optB88-vdW//r²SCAN+rVV10 run on methylated amorphous SiO2 with 2.8 Si-CH3/nm² and 1.4 OH/nm² (model of SiOCH), reaction O-H* + MoCl5 → O-MoCl4* + HCl at a full inhibitor layer of acetic acid (bound by AcOH + OH* → C2H3O2* + H2O; 0.7 per nm²), A = 1.45 nm² per cell (remark: not checked against measurements; one patch of a glass that a learned potential made; the slab may have a lower form) finished: transition-state energy (relative to the separated reactants) = 1.48 eV, activation barrier (from the adsorbed state) = 2.13 eV, shift of the transition-state energy by the inhibitor (inhibited less uninhibited surface, each at its best site) = 1.73 eV, reaction energy (from the separated reactants to the adsorbed products) = -0.37 eV, reaction energy (from the separated reactants to the separated products) = 0.02 eV
HSE06-D3(BJ)//r²SCAN+rVV10 run on pristine amorphous Al2O3, reaction MoO2Cl2 → MoO2Cl* + Cl* at a full inhibitor layer of (dimethylamino)trimethylsilane (bound by SiMe3(NMe2) → SiC4H12N* + CH3*; 0.9 per nm²), A = 1.11 nm² per cell (remark: not checked against measurements; one patch of a glass that a learned potential made) finished: transition-state energy (relative to the separated reactants) = -0.35 eV, activation barrier (from the adsorbed state) = 1.27 eV, reaction energy (from the separated reactants to the adsorbed products) = -1.22 eV